Computed values

Formula; Method; Remark; Result
largely disordered Ca on an a-HfO2 substrate, interfacial oxygen 4.5 nm⁻²; DFT (r2SCAN); a learned potential made the glass; vacuum work function of the separated metal slab 3.283 eV
PtTa on an a-Al2O3 substrate; DFT (r2SCAN); a learned potential made the glass; "vacuum work function of the separated metal slab 4.354 eV; unrelaxed work of adhesion 2.452 J/m^2"
crystalline NbN on amorphous HfO2 with 2 O/nm² between them; DFT (r2SCAN); a learned potential made the glass; "vacuum work function of the separated metal slab 5.038 eV; unrelaxed work of adhesion 3.938 J/m^2"
largely disordered Pb3Pd on amorphous ZrO2 with 7 O/nm² between them; DFT (r2SCAN); a learned potential made the glass; vacuum work function of the separated metal slab 4.447 eV
CaCr on amorphous ZrO2; DFT (r2SCAN); a learned potential made the glass; "vacuum work function of the separated metal slab 2.973 eV; unrelaxed work of adhesion 3.412 J/m^2"
crystalline PtRu on an a-Al2O3 substrate; DFT (r2SCAN); a learned potential made the glass; "vacuum work function of the separated metal slab 5.331 eV; unrelaxed work of adhesion 1.434 J/m^2"
crystalline Ir3Be on an a-Al2O3 substrate; DFT (r2SCAN); a learned potential made the glass; "vacuum work function of the separated metal slab 5.033 eV; unrelaxed work of adhesion 2.001 J/m^2"
crystalline Zr3HfN4 on an a-HfO2 substrate, interfacial oxygen 7 nm⁻²; DFT (r2SCAN); a learned potential made the glass; vacuum work function of the separated metal slab 5.036 eV
crystalline PtTc on an a-Al2O3 substrate, interfacial oxygen 7 nm⁻²; DFT (r2SCAN); a learned potential made the glass; "vacuum work function of the separated metal slab 6.029 eV; unrelaxed work of adhesion 1.683 J/m^2"
Mo3Ta on an a-Al2O3 substrate; DFT (r2SCAN); a learned potential made the glass; "vacuum work function of the separated metal slab 3.958 eV; unrelaxed work of adhesion 2.399 J/m^2"
crystalline TiVN2 on an a-ZrO2 substrate, interfacial oxygen 2 nm⁻²; DFT (r2SCAN); a learned potential made the glass; "vacuum work function of the separated metal slab 4.790 eV; unrelaxed work of adhesion 3.322 J/m^2"
crystalline Nb3Ag on an a-HfO2 substrate, interfacial oxygen 4.5 nm⁻²; DFT (r2SCAN); a learned potential made the glass; "vacuum work function of the separated metal slab 4.741 eV; unrelaxed work of adhesion 2.558 J/m^2"